Formula	System	Method	Average O–Ge bond length (2 bonds) for the second of the defect's two O atoms (64-site supercell, single k-point) [angstrom]	Average distance between one of the two defect O atoms and 2 neighboring Ge atoms (64-site supercell, single k-point) [angstrom]
Ge	oxygen interstitial defect next to an oxygen interstitial defect (O(i)–O(i)), at the measured lattice, charge 0, Cs symmetry	RPBE	1.818	1.815